Simulation summary

Calculations on Li substituting for Zn (Li_Zn) in CsCl-type ZnY (1 out of 16) with DFT-PBEsol yield a DOS near EF (about ±0.4 eV) of 0.925 states/eV per atom.
Calculations on a neutral Sn self-interstitial (Snᵢ) in SnGa₂ZnSr (space group Imm2, orthorhombic) (supercell size: 25 atoms) with DFT-PBEsol yield a DOS near EF (about ±0.4 eV) of 0.326 states/eV per atom.
With DFT-PBEsol, we obtain for Cu substituting for Ru (Cu_Ru) in Ga₂Ru₂YC (space group P4/mmm, tetragonal) (1 out of 8) a DOS near EF (about ±0.4 eV) of 0.464 states/eV per atom.
With DFT-PBEsol, we obtain for IrPt2Al3 (space group Fmmm) a DOS near EF (about ±0.4 eV) of 0.225 states/eV per atom.
With HSEsol, we obtain for a neutral O interstitial (Oᵢ) in Y₄Si₃ (space group I4̄3d, cubic) (supercell size: 28 atoms) (remark: doubtful: the average over energy may be far from the value at the Fermi level itself, and can even change the other way) a DOS near EF (about ±0.4 eV) of 0.266 states/eV per atom.
Calculations on Cd substituting for In (Cd_In) in Au₂InSb (space group Pm, monoclinic) (1 out of 8) with DFT-HSE06 yield a DOS near EF (about ±0.4 eV) of 0.347 states/eV per atom.
Calculations on Na substituting for Li (Na_Li) in InMgLi₂ (space group Fm3̄m, cubic) (1 out of 16) with DFT-HSE06 yield a DOS near EF (about ±0.4 eV) of 0.266 states/eV per atom.
With HSEsol, we obtain for Pt substituting for Rh (Pt_Rh) in Al₄Ni₃Rh (space group P4/mmm, tetragonal) (1 out of 4) a DOS near EF (about ±0.4 eV) of 0.293 states/eV per atom.
Calculations on MoNb₃N₄ (space group P6̄m2, hexagonal) with HISS yield a DOS near EF (about ±0.4 eV) of 0.223 states/eV per atom.
Calculations on Ag substituting for Pt (site 2 of 4) in Pt9Zn2Sn (space group P4/mmm) (1 in 18) with MS-PBEl yield a DOS near EF (about ±0.4 eV) of 0.654 states/eV per atom.
Calculations on Sn substituting for Pd (Sn_Pd) in L12 Pd₃V (1 out of 24) with DFT-HSE06 (remark: not the ground state) yield a DOS near EF (about ±0.4 eV) of 0.250 states/eV per atom, an electron spin polarization in an energy window around EF of 25.28 % and a maximum local spin moment of 2.048 Bohr magnetons.
With rev-vdW-DF2, we obtain for Nb substituting for W (site 1 of 5) in W5GeSi9 (space group I4mm) (10% Nb) a DOS near EF (about ±0.4 eV) of 0.183 states/eV per atom.